Computed values

Formula  Symmetry  System  Theory  Remark  Result
Ge–Hf pair (neutral atoms, isolated)  -  lowest-energy electronic solution found, vs. two non-interacting atoms  scalar-relativistic LDA  not checked against measurements; lacks spin-orbit coupling, which matters here  E_int at R = 1.6 Å 8.875 eV; E_int at R = 1.8 Å 1.127 eV; E_int at R = 2 Å -2.353 eV; E_int at R = 2.2 Å -3.631 eV
CH3 adsorbate on Ru/Si-terminated RuSi(110) in the CsCl structure  -  -  detailed balance with unit sticking on RPBE//rev-vdW-DF2  the same calculation in rev-vdW-DF2 missed its lab check on binding energies  log10 k_des (s⁻¹) at 200 °C 2.7; log10 k_des (s⁻¹) at 300 °C 4.9; log10 k_des (s⁻¹) at 400 °C 6.4
LiSnS2  R-3m  r2SCAN structure  r2SCAN with spin–orbit coupling + Boltzmann transport with a constant mean free path  not checked against measurements; the lattice has imaginary phonons at 295 K in one or more functionals  three-axis average of the transverse orbital MR at a field-mean free path product of 100 T nm 0.25 %; three-axis average of the transverse orbital MR at a field-mean free path product of 1000 T nm 17 %; longitudinal Lorentz-force magnetoresistance Δρ/ρ0 (three-axis mean, B × mean free path = 100 T nm) 0.20 %; longitudinal Lorentz-force magnetoresistance Δρ/ρ0 (three-axis mean, B × mean free path = 1000 T nm) 13 %
InGaZnO4 (R3m) with Si on 6.25% of the Ga sites (7.7×10²⁰ cm⁻³)  -  crystal with Ga and Zn in separate layers, periodic array of neutral dopants, at the undoped r2SCAN lattice, no spin-orbit coupling  r²SCAN  not checked against measurements  dopant scattering strength for electrons 1.09 eV from the band edge at scattering vector 0.60 Å⁻¹, as rms matrix element times cell volume 9 eV Å³
Cu  Fm-3m  decohesion at a (111) layer of sulfur atoms substituting for copper, Γ_S = 4.52 nm⁻² (1 per 4 primitive 2D cells), cell charge q = 0, cleaved between atomic planes spaced by 2.06 Å  RPBE on rescaled r2SCAN geometries  not checked against measurements  change in work of separation per S solute atom vs. the undoped crystal, without surface relaxation -1.14 eV; critical stress σc for rigid cleavage, estimated at the r²SCAN peak-stress opening 12.2 GPa; relative change in cohesive strength vs. the pure crystal (estimated at the r2SCAN peak-stress separation) -29.9 %
wz-Ga0.75Sc0.25N with a cation-site B concentration of 12.5%  -  cell and ions relaxed to zero stress, one Ga30Sc12B6N48 SQS cell, single ferroelectric domain  HSE06  the same calculation in r2SCAN+rVV10 missed its lab check  d33 12.6 pm/V; d31 -4.7 pm/V; d15 -2.0 pm/V; effective thin-film piezoelectric constant d33,f, clamped in plane, along c 8.15 pm/V
WC  P-6m2  free-standing 0.51 nm thick (10-10) film, 4 atomic layers, unlike faces with the top one C-terminated, 300 K, current along [1-210]  RPBE on rescaled r2SCAN geometries  not checked against measurements; functionals differ widely on its moments  ballistic conductance per unit width for a Fermi level shift of -0.2 eV 11.2 G₀/nm; ballistic conductance per unit width for a Fermi level shift of -0.1 eV 10.6 G₀/nm; ballistic conductance per unit width for a Fermi level shift of +0.1 eV 8.88 G₀/nm; ballistic conductance per unit width for a Fermi level shift of +0.2 eV 8.44 G₀/nm
gaseous HfOCl2  -  name: dichlorooxohafnium  ωB97M-V without VV10//ωB97X-D3(BJ)  -  molecular dipole moment 3.07 D